Calculated properties

[WC] γ-TiCu, (001) surface plane, 17.5 Å thick: near-Fermi-level density of states (DOS, window half-width ≈ 0.2 eV) = 0.944 states/eV per atom
[DFT-LDA] LaYGa2O6 in I-42m, #121: E_f = -3.01 eV/atom
[GGA-PBEsol] chalcopyrite CdGeAs2 in I-42d, #122: a-axis lattice constant = 5.940 angstrom, length of lattice vector c = 11.33 angstrom, ρ = 5.564 g/cm3, average nearest-neighbor distance = 2.494 angstrom, shortest interatomic distance d_min = 2.451 angstrom [expt.: a = 5.943, c = 11.217 Å (tetragonal), density = 5.6 g/cm³ (crystalline state)]
[GGA-PBEsol] NiO in Fm-3m, #225, aluminum-on-nickel substitution (AlNi), doped with 12.5% aluminum (remark: not the ground state): near-Fermi-level density of states (DOS, window half-width ≈ 0.4 eV) = 1.024 states/eV per atom